Computed values

r²SCAN+rVV10 run on trigonal Ga₂PbCl₂F₆ [P3̄m1] finished: electron density of states mass = 0.96 m_e, effective density of conduction states at 300 K = 2.4e+19 per cm³, distance to the next conduction band = 1.62 eV, hole mass = 35 m_e, hole density of states mass = 29 m_e, effective density of valence states at 300 K = 3.9e+21 per cm³
r²SCAN+U run on Li2MoOF5 [Cm] finished: Curie Weiss temperature = 1.9 K
r2SCAN run on monoclinic Na4P4O12·4H2O [P21/c] finished: electron density of states mass = 0.55 m_e, effective density of conduction states at 300 K = 1e+19 per cm³, distance to the next conduction band = 0.89 eV, hole mass = 29 m_e, hole density of states mass = 13 m_e, effective density of valence states at 300 K = 1.2e+21 per cm³
r²SCAN+U run on cubic CrAmCmHfO₆ [F4̄3m] finished: electron effective mass = 26.00 m_e
r2SCAN run on rhombohedral Ga₂Li₂KGe₂ [R3̄m] finished: reflectance (450 nm) = 44 %, reflectance (550 nm) = 44 %, reflectance (633 nm) = 44 %, reflectance (650 nm) = 44 %
r2SCAN run on orthorhombic CrAuGeS₃ [Cmcm] finished: magnetic moment = 0.0 μB/atom
r²SCAN shifted to the HSE06 gap run on LaY(AsO4)2 [I-4] finished: refractive index at long wavelengths = 1.87, electronic permittivity = 3.50, refractive index at 589 nm = 1.90, birefringence at long wavelengths = 0.023, birefringence at 589 nm = 0.024, Abbe number = 54
r²SCAN+rVV10 run on triclinic C₁₁H₁₁ClN₂O₆S [P1̄] finished: electron density of states mass = 7.2 m_e, effective density of conduction states at 300 K = 4.9e+20 per cm³, distance to the next conduction band = 0.04 eV, hole mass = 3.1 m_e, hole density of states mass = 3.5 m_e, effective density of valence states at 300 K = 1.6e+20 per cm³
r²SCAN+U run on Pb3Fe2F12 [P-1] finished: mean Bader charge (Pb) = 1.64 e, mean Bader charge (Fe) = 2.14 e, mean Bader charge (F) = -0.77 e
r²SCAN+rVV10 run on trigonal Au₆Rb₃CsS₅ [P31m] finished: formation energy = -0.7 eV/atom
r2SCAN run on tetragonal ordered Hf₀.₅Ti₀.₅NiGe₂ [P4mm] finished: electrons per atom (filled shells, Ge 4s) = 1.4, band centre from the Fermi level (filled shells, Ge 4s) = -9.03 eV, electrons per atom (filled shells, Ge 4p) = 2.9, band centre from the Fermi level (filled shells, Ge 4p) = -3.64 eV
r2SCAN run on orthorhombic PdIr₂Mg₃Y₂La [Amm2], 193Ir Mössbauer parameters finished: isomer shift against Ir metal (Ir) = 2.23 mm/s
r2SCAN run on cubic BiCu₄Sr [F4̄3m] finished: colour CIELAB (L*) = 79, colour CIELAB (a*) = -5, colour CIELAB (b*) = -4, colour CIELAB (C*) = 6
r2SCAN run on orthorhombic In₅IrSc₆ [Immm] finished: interband ε2 (0.5 eV) = 45, interband ε2 (0.75 eV) = 47, interband ε2 (1 eV) = 32, interband ε2 (1.25 eV) = 23, interband ε2 (1.5 eV) = 20, interband ε2 (2 eV) = 18
r2SCAN run on tetragonal AlRh₅Ca₂Si₂ [P4/mbm] finished: interband ε2 (0.5 eV) = 44, interband ε2 (0.75 eV) = 43, interband ε2 (1 eV) = 30, interband ε2 (1.25 eV) = 22, interband ε2 (1.5 eV) = 20, interband ε2 (2 eV) = 19
HSE06 run on BiNiPaO6 [P312] finished: calculated band gap = 2.9 eV
r2SCAN run on CuZn15 [P-6m2] finished: permittivity at 633 nm (ε1) = -19, permittivity at 633 nm (ε2) = 54
r2SCAN run on tetragonal La₈Ge₅Se [I4̄] finished: hydrostatic bulk modulus = 53.8 GPa
r²SCAN+rVV10 run on tetragonal VLi₂NaSe₄ [I4̄2m] finished: field gradient Vzz (Na) = 0.75 ×10²¹ V/m², field gradient's asymmetry (Na) = 0.00, quadrupole coupling size (Na) = 1.89 MHz, highest NQR line (Na) = 0.946 MHz, field gradient Vzz (Li) = 0.072 ×10²¹ V/m², field gradient's asymmetry (Li) = 0.00
r²SCAN+rVV10 run on trigonal K₃H₂Cl [P3̄m1] finished: mean Bader charge (K) = 0.80 e, mean Bader charge (H) = -0.78 e, mean Bader charge (Cl) = -0.85 e
r2SCAN run on tetragonal Co₂ThGe₂ [I4/mmm] finished: mean Bader basin volume (Th) = 21.5 Å³, mean Bader basin volume (Co) = 13.6 Å³, mean Bader basin volume (Ge) = 17.4 Å³
r²SCAN+rVV10 shifted to the HSE06 gap run on C12H16Br2CuN4O4 [P21/c] finished: refractive index at long wavelengths = 1.69, electronic permittivity = 2.87, refractive index at 589 nm = 1.72, birefringence at long wavelengths = 0.262, birefringence at 589 nm = 0.281, Abbe number = 37
r2SCAN run on orthorhombic Cu₆ScY₅ [Immm] finished: permittivity at 633 nm (ε1) = -2.8, permittivity at 633 nm (ε2) = 6.4
r²SCAN + SOC run on MnPd7 [Fm-3m] finished: orbital moments (spins along a, Mn) = 0.006 μB